Simulation summary

Calculations on As on Ga's site next to Te on As's site in zinc-blende GaAs in F-43m (charge +1) with DFT (r2SCAN) (remark: such values missed their lab check; one k-point can split like atoms by about 0.3 eV) yield an initial-state chemical shift of the arsenic 3d binding energy for one atom 1.7 Å from the centre of the defect, referenced to the perfect lattice of 1.26 eV, an initial-state EB(defective) − EB(pristine) for As 3d, averaged over 3 atoms 2.7 Å from the defect center of 0.59 eV, an initial-state EB(defective) − EB(pristine) for As 3d, averaged over 2 atoms 4.6 Å from the defect center of 0.23 eV and an initial-state EB(defective) − EB(pristine) for As 3d, averaged over 3 atoms 5.0 Å from the defect center of 0.19 eV.